Calculated properties

- α-Al2O3 in R-3c, Si on Al's site next to interstitial H, net spin 1 μB at charge -1 and 0 μB at charge -2, in a metastable form at charge -2: HISS (remark: such barriers missed their lab check, and real ones can be far lower) ΔE_b for electron capture, q = -1 (classical, from potential energy curves along the configuration coordinate) 0.03 eV, nonradiative electron capture barrier in the Marcus approximation, charge state -1 before capture 0.03 eV
- NbN in P-6m2, interstitial Ge: optB86b-vdW on r²SCAN geometries (remark: not checked against measurements; it pushes an atom of N off its site) Ge defect formation energy (reference: elemental bulk Ge) 9.40 eV